Simulation summary

crystal; symmetry; functional; remark; intrinsic Seebeck coefficient at 300 K [μV K⁻¹]; intrinsic Seebeck coefficient at 600 K [μV K⁻¹]; intrinsic Seebeck coefficient at 900 K [μV K⁻¹]
GaAuHf; P-6m2, no. 187; HSE06 with spin–orbit coupling; -; -14; -17; -14
Ag3O; P-31m, no. 162; r2SCAN with spin–orbit coupling; The undoped crystal's own electrons and holes change the coefficient by 10 μV/K or more up to 10²¹ per cm³ at 300 K, up to 10²¹ at 600 K and up to 10²¹ at 900 K, and the second set's often at heavier doping and lower temperature too. Those values, of which some even have their sign reversed, hang on the overlap, and on giving electrons and holes the same relaxation time. r2SCAN can close a real gap. HSE06 gives these bands no gap; -7; -13; -19